First-principles data

According to SevenNet-l3i5 (machine-learned potential), magnesium zinc lanthanum oxide (MgZnLa₄O₈) (Cmmm) (remark: doubtful: the cell and its end members may not have kept one structure) has a formation energy referenced to the I4/mmm phases of MgLa₂O₄ and ZnLa₂O₄ of -0.233 meV atom⁻¹.